formula & symmetry & case & method & result \\
\hline
orthorhombic lutetium cobalt carbide LuCoC2 & Amm2, no. 38 & - & r²SCAN & volume 11 Å³ per atom \\
orthorhombic barium yttrium silver selenide BaYAgSe3 & Cmcm, no. 63 & - & r2SCAN + spin-orbit coupling & undoped conductivity over relaxation time (a, 900 K) 0.00045 ×10¹⁸ per Ω m s; undoped conductivity over relaxation time (b, 900 K) 0.00019 ×10¹⁸ per Ω m s; undoped conductivity over relaxation time (c, 900 K) 0.00021 ×10¹⁸ per Ω m s \\
monoclinic Ba2Zn2ClF7 & P2_1/m, no. 11 & free carriers (electrons) & r2SCAN + spin-orbit coupling & Seebeck coefficient at 300 K (doping 1e+18 per cm³) -416 μV/K; Seebeck coefficient at 300 K (doping 1e+19 per cm³) -225 μV/K; Seebeck coefficient at 300 K (doping 1e+20 per cm³) -75 μV/K \\
trigonal MnTiTeO6 & P-31c, no. 163 & - & r2SCAN+U and HSE06 & electronic permittivity 4.26; ionic permittivity 12.5; refractive index 2.06; birefringence 0.281; reflectance below the gap 0.120; electronic polarisability 13.1 Å³ per formula unit \\